When a Re_Cd center in zinc blende cadmium sulfide [F-43m] is calculated with DFT-r2SCAN, the shortest Re–S bond length, q = +2 is 2.27 Å, the off-centre displacement of the Re atom at charge +2 is 0.02 Å, the shortest Re–S bond length, q = +1 is 2.30 Å and the off-centre displacement of the Re atom at charge +1 is 0.03 Å.